Simulation summary

- V$_{2}$Se (P4/nmm): r2SCAN+D3(BJ) unit-cell edge length a 3.131 Å, unit-cell edge length c 9.486 Å, ρ$_{calc}$ 6.460 g cm⁻³, average distance from each atom to its closest neighbor 2.535 Å, shortest Se–neighbor distance in the first coordination shell 2.503 Å, largest Se–ligand distance in the first coordination shell 2.619 Å